First-principles data

| formula | case | method | remark | thermochemical threshold energy at 0 K [eV] |
|---|---|---|---|---|
| SbH2 + H⁻ channel of DEA to gaseous SbH3 | - | B2GP-PLYP-D3(BJ)//ωB97X-D3(BJ) | not checked against measurements | 2.19 |
| gas-phase ion-pair formation e⁻ + V(O)Me2 → V(O)Me⁺ + CH3⁻ + e⁻ | - | PBE0-D3(BJ)//ωB97X-D3(BJ) | not checked against measurements | 10.29 |
| gas-phase electron-impact dissociative ionization e + SeF6 → SeF5⁺ + F + 2e | - | r2SCAN-D4//ωB97X-D3(BJ) | not checked against measurements | 14.49 |
| gas-phase dissociative ionization e⁻ + BMe2(OAc) → BMe(OAc)⁺ + CH3 + 2 e⁻ | - | PBE0-D3(BJ)//ωB97X-D3(BJ) | not checked against measurements | 9.92 |
| gas-phase electron-impact dissociative ionization e + Ni(O)H → NiO⁺ + H + 2e | - | ωB97M-V//ωB97X-D3(BJ) | not checked against measurements; a ground state's spin is unsure | 11.25 |
| gas-phase dissociative ionization e⁻ + AlHEt → AlEt⁺ + H + 2 e⁻ | - | CCSD(T)//ωB97X-D3(BJ) | not checked against measurements | 9.54 |
| gas-phase electron-impact dissociative ionization e + CuHCl → CuH⁺ + Cl + 2e | - | r2SCAN-D4//ωB97X-D3(BJ) | not checked against measurements | 12.13 |
| reaction SbOCl(g) + e⁻ → SbO⁺(g) + Cl⁻(g) + e⁻ | - | B2GP-PLYP-D3(BJ)//ωB97X-D3(BJ) | not checked against measurements | 7.80 |
| gas-phase ion-pair formation e⁻ + TiF4(OMe2) → TiF4⁻ + Me2O⁺ + e⁻ | - | ωB97M-V//ωB97X-D3(BJ) | not checked against measurements | 8.61 |
| the gas-phase dissociative electron attachment e⁻ + Si(allyl)H3 → SiH3 + allyl⁻ | - | CCSD(T)//ωB97X-D3(BJ) | not checked against measurements | 2.59 |
| gas-phase dissociative attachment (e + (SiCl3)2O → SiCl3⁻ + SiCl3O) | parent molecule: hexachlorodisiloxane | B2GP-PLYP-D3(BJ)//ωB97X-D3(BJ) | not checked against measurements | 3.12 |
| Si(SiH3)Cl2 + Cl⁻ channel of DEA to gaseous Si(SiH3)Cl3 | - | PBE0-D3(BJ)//ωB97X-D3(BJ) | not checked against measurements | 0.97 |